Calculated properties

Compound; Space group; Case; Theory; Remark; Result
4H-silicon carbide; -; nearest-neighbor B_C–Al_Si pair, in its lowest form at each charge; DFT-r2SCAN; not checked against measurements; "P_min (q = +4, EF at VBM), lowest principal value of the elastic dipole tensor Pij (P > 0 for expansion) -10.0 eV; intermediate principal value of the elastic dipole tensor (positive = expansive) for charge state +4, Fermi level at the VBM 7.2 eV; most positive principal value of the elastic dipole tensor for charge state +4, Fermi level pinned at the VBM (positive for an expansive defect) 7.2 eV"
diamond cubic Si; Fd-3m; Ga on Si's site next to a vacancy of Si, in its lowest form at each charge; DD-r2SCAN; -; "lowest principal elastic dipole moment at charge 0 (positive sign: defect expands the lattice) -11.4 eV; intermediate eigenvalue of the elastic dipole tensor in charge state 0 (positive for lattice expansion) -4.3 eV; largest principal value of the elastic dipole tensor in charge state 0 (positive for lattice expansion) 2.3 eV"
ferroelectric orthorhombic hafnia; -; nearest-neighbor Ta_Hf–La_Hf pair, in its lowest form at each charge; DFT-r2SCAN; "the supercell may bias an open shell's anisotropy; not checked against measurements"; "P_min (q = -1, EF at VBM), lowest principal value of the elastic dipole tensor Pij (P > 0 for expansion) 14.2 eV; intermediate principal value of the elastic dipole tensor (positive = expansive) for charge state -1, Fermi level at the VBM 16.2 eV; most positive principal value of the elastic dipole tensor for charge state -1, Fermi level pinned at the VBM (positive for an expansive defect) 25.5 eV"
β-gallium(III) oxide; -; nearest-neighbor Gaᵢ–C_O pair, in its lowest form at each charge; DD-r2SCAN; not checked against measurements; "P_min (q = +3, EF at VBM), lowest principal value of the elastic dipole tensor Pij (P > 0 for expansion) 17.4 eV; intermediate principal value of the elastic dipole tensor (positive = expansive) for charge state +3, Fermi level at the VBM 26.0 eV; most positive principal value of the elastic dipole tensor for charge state +3, Fermi level pinned at the VBM (positive for an expansive defect) 30.1 eV"
monoclinic zirconium dioxide; -; nearest-neighbor Si_Zr–Al_Zr pair, in its lowest form at each charge; DFT-r2SCAN; not checked against measurements; "P_min (q = -1, EF at VBM), lowest principal value of the elastic dipole tensor Pij (P > 0 for expansion) -20.1 eV; intermediate principal value of the elastic dipole tensor (positive = expansive) for charge state -1, Fermi level at the VBM -6.6 eV; most positive principal value of the elastic dipole tensor for charge state -1, Fermi level pinned at the VBM (positive for an expansive defect) 4.9 eV"
rutile germania; -; Snᵢ center, in the lowest form on its migration path; DFT-HSE06; not checked against measurements; "P_min (q = +4, EF at VBM), lowest principal value of the elastic dipole tensor Pij (P > 0 for expansion) 37.6 eV; intermediate principal value of the elastic dipole tensor (positive = expansive) for charge state +4, Fermi level at the VBM 38.0 eV; most positive principal value of the elastic dipole tensor for charge state +4, Fermi level pinned at the VBM (positive for an expansive defect) 61.0 eV"
anatase titanium dioxide; #141; Brᵢ center, in the lowest form on its migration path; DFT-PBEsol; not checked against measurements; "P_min (q = +1, EF at VBM), lowest principal value of the elastic dipole tensor Pij (P > 0 for expansion) 12.5 eV; intermediate principal value of the elastic dipole tensor (positive = expansive) for charge state +1, Fermi level at the VBM 15.4 eV; most positive principal value of the elastic dipole tensor for charge state +1, Fermi level pinned at the VBM (positive for an expansive defect) 16.0 eV"
diamond-cubic germanium; #227; nearest-neighbor Oᵢ–Si_Ge pair, in its lowest form at each charge; DFT-r2SCAN; -; "lowest principal elastic dipole moment at charge 0 (positive sign: defect expands the lattice) 0.7 eV; intermediate eigenvalue of the elastic dipole tensor in charge state 0 (positive for lattice expansion) 1.0 eV; largest principal value of the elastic dipole tensor in charge state 0 (positive for lattice expansion) 13.2 eV"
quartz (silica); #154; nearest-neighbor Naᵢ–C_Si pair, in its lowest form at each charge; DD-r2SCAN; not checked against measurements; "P_min (q = +1, EF at VBM), lowest principal value of the elastic dipole tensor Pij (P > 0 for expansion) -9.4 eV; intermediate principal value of the elastic dipole tensor (positive = expansive) for charge state +1, Fermi level at the VBM -6.8 eV; most positive principal value of the elastic dipole tensor for charge state +1, Fermi level pinned at the VBM (positive for an expansive defect) 0.7 eV"
cubic Y2O3; Ia-3; Sc on Y's site, in its lowest form at each charge; DFT-r2SCAN; not checked against measurements; "lowest principal elastic dipole moment at charge 0 (positive sign: defect expands the lattice) -8.1 eV; intermediate eigenvalue of the elastic dipole tensor in charge state 0 (positive for lattice expansion) -8.1 eV; largest principal value of the elastic dipole tensor in charge state 0 (positive for lattice expansion) -6.0 eV"
zircon (ZrSiO₄); -; nearest-neighbor Hᵢ–Al_Si pair, in its lowest form at each charge; HSEsol; "the supercell may bias an open shell's anisotropy; not checked against measurements"; "P_min (q = +1, EF at VBM), lowest principal value of the elastic dipole tensor Pij (P > 0 for expansion) 5.9 eV; intermediate principal value of the elastic dipole tensor (positive = expansive) for charge state +1, Fermi level at the VBM 7.3 eV; most positive principal value of the elastic dipole tensor for charge state +1, Fermi level pinned at the VBM (positive for an expansive defect) 13.9 eV"
wurtzite gallium nitride; -; nearest-neighbor V_N–Sn_Ga pair, in its lowest form at each charge; DD-r2SCAN; not checked against measurements; "P_min (q = +2, EF at VBM), lowest principal value of the elastic dipole tensor Pij (P > 0 for expansion) 5.3 eV; intermediate principal value of the elastic dipole tensor (positive = expansive) for charge state +2, Fermi level at the VBM 9.1 eV; most positive principal value of the elastic dipole tensor for charge state +2, Fermi level pinned at the VBM (positive for an expansive defect) 11.9 eV"